Computed values

When rhombohedral InCu2Sn4 (R-3m, rhombohedral) ((11-20) in-plane biaxial strain of +1%) is calculated with HSE12, the volume per atom is 23 Å3/atom.
When tetragonal MgCdSi2P4 (I-4, tetragonal) ((001) in-plane biaxial strain of +1.2%) is calculated with PET-MAD-S 1.6 (machine-learned potential), the volume per atom is 21 Å3/atom.
When VMo3Cu4Al4 (I4mm) is calculated with MACE-MPA-0 (machine-learned potential), the volume per atom is 14 Å3/atom.
When rhombohedral RuCuAl2 (R3m, rhombohedral) is calculated with hybrid DFT (HSE06), the volume per atom is 14 Å3/atom.
When AgPbAsO4 (P-1) is calculated with DFT (r2SCAN), the volume per atom is 15 Å3/atom.
We ran DFT (r2SCAN) on rhombohedral Zr3N2 (R-3m, rhombohedral) and found that its volume per atom is 15 Å3/atom.
We ran PET-OMAD-S (machine-learned potential) on tetragonal WRh (P4/nmm, tetragonal) and found that its volume per atom is 15 Å3/atom.
We ran hybrid DFT (HSE06) on tetragonal AgCu2SbTe4 (I-42m, tetragonal) (under an applied pressure of 4 GPa) and found that its volume per atom is 28 Å3/atom.
When H2InI3Br2 (P1) is calculated with r2SCAN+D4, the volume per atom is 35 Å3/atom.
We ran DFT (r2SCAN) on hexagonal TiMoSi (P-62m, hexagonal) and found that its volume per atom is 15 Å3/atom.
When monoclinic Au2ZnSiS2Se2 (C2, monoclinic) is calculated with MACE-MPA-0 (machine-learned potential), the volume per atom is 23 Å3/atom.
When tetragonal Hf3Se2 (I4/mmm, tetragonal) is calculated with rVV10, the volume per atom is 22 Å3/atom.